At the PBEsol ΔSCF on r2SCAN+rVV10 geometries level, a surface Ti atom (bonded to 5 N, and to C of the adsorbate; level with the adsorbate-free surface's top heavy atom) beside intact adsorbed acetylacetone (enol) on bare TiN(100) (coverage 0.86 per nm²) (remark: its lab check passed, but had no case like this) shows a Ti 2p3/2 chemical shift referenced to the substrate's own Ti 2p3/2 line of 0.11 eV.
At the r2SCAN ΔSCF on r2SCAN+rVV10 geometries level, a surface Ti atom (bonded to 8 Si, and to N of the adsorbate; 0.2 Å above the adsorbate-free surface's top heavy atom; one of 2 alike) beside intact adsorbed HfCp(NMe2)3 on clean C54-TiSi2(001) (coverage 0.64 × 10¹⁴ cm⁻²) (remark: its lab check passed, but had no case like this; the thin slab distorts; the surface is metastable, as it has a lower form; partly dissociated, with a bond stretched by over 18%) shows a Ti 2p3/2 chemical shift referenced to the substrate's own Ti 2p3/2 line of 0.75 eV, a Ti 2p3/2 CLS in the initial-state approximation, relative to the substrate peak of 1.13 eV and a relaxation contribution to the Ti 2p3/2 chemical shift with respect to the substrate peak of -0.38 eV.
According to PBEsol ΔSCF on r2SCAN+rVV10 geometries, a surface Ti atom (bonded to 5 O; 0.9 Å below the surface's top heavy atom; one of 6 alike) of clean anatase TiO2(101) (remark: less sure for a transition metal in a compound) has a Ti 2p3/2 chemical shift referenced to the substrate's own Ti 2p3/2 line of -0.12 eV.